Y2GaS (Cmcm), temperature: 300 by PBEsol → proportion of heat-carrying phonon scattering caused by 4-phonon interactions at 300 K (Peierls-Boltzmann equation, DFT-PBEsol) 12.7 %, thermal-conductivity-weighted median phonon mean free path Λ50 at 300 K (Boltzmann transport, PBEsol) 40.3 nm
LaCrTeO6 (#163), temperature: 300 by PBEsol → proportion of heat-carrying phonon scattering caused by 4-phonon interactions at 300 K (Peierls-Boltzmann equation, DFT-PBEsol) 4.2 %, thermal-conductivity-weighted median phonon mean free path Λ50 at 300 K (Boltzmann transport, PBEsol) 21.6 nm
olivine-type CaMnSiO4, temperature: 300 by PBEsol → proportion of heat-carrying phonon scattering caused by 4-phonon interactions at 300 K (Peierls-Boltzmann equation, DFT-PBEsol) 8.7 %, thermal-conductivity-weighted median phonon mean free path Λ50 at 300 K (Boltzmann transport, PBEsol) 21.5 nm
gadolinium scandium oxide GdScO3 (#62), temperature: 300, grain: 20 by PBEsol → proportion of heat-carrying phonon scattering caused by 4-phonon interactions at 300 K (Peierls-Boltzmann equation, DFT-PBEsol) 18.8 %, thermal-conductivity-weighted median phonon mean free path Λ50 at 300 K (Boltzmann transport, PBEsol) 40.7 nm